Simulation summary

| compound | symmetry | method | result |
|---|---|---|---|
| monoclinic Ta3Ga7 | No. 12 | r²SCAN | calculated E_gap 0.00 eV |
| TaCo3Zn2 | Cmmm | r²SCAN | magnetic moment per atom 0.00 Bohr magnetons per atom |